First-principles data

MgCrF6 (R-3), species: F2, start: crystal / r²SCANh / energy to give off F2: 2.21 eV per molecule / mass that the first step gives off as F2: 10 %